When AlNi3U2(10-10) [P6_3/mmc, No. 194] (slab thickness = 8.9 Å) is calculated with PBEsol, the magnetic moment is 0.28 μB/atom.
We ran PBEsol on SrCa3Ag8 [C2] and found that its N(E) within ~0.4 eV of EF is 0.392 states/eV per atom and its formation energy referenced to the Imma phases of CaAg2 and SrAg2 is 4.133 meV per atom.
When Cd on the In site (site 2 of 6) in In6Se5S [P3m1, No. 156] (1 out of 18) is calculated with rVV10, the theoretical energy of the lowest unoccupied state relative to the highest occupied state is 0.000 eV.
When Cr on the Mo site (site 2 of 3) in Mo3WS2Se6 [Pm, No. 6] (1 out of 6) is calculated with PET-OMat-S (machine-learned potential) (remark: doubtful: it includes the strain energy of another functional's geometry), the substitutional energy is 0.63 eV.
When Cl on the Br site in PdKRbBr4 [Pmmm, No. 47] (1 out of 16) is calculated with SevenNet-l3i5 (machine-learned potential), the substitutional energy is -0.25 eV.
We ran LDA on the (100) surface of γ-TeO2 [P212121] (10.7 Å film) (remark: doubtful: it includes the strain energy of another functional's geometry) and found that its E_surf is 0.74 J/m^2.
We ran MS1 on Ti3ZrN2 [Amm2, No. 38] and found that its theoretical band gap is 0.00 eV.
We ran PBEsol on InAgTe2(11-20) [P3m1, No. 156] (slab thickness = 9.1 Å) and found that its E_surf is 0.19 J/m^2.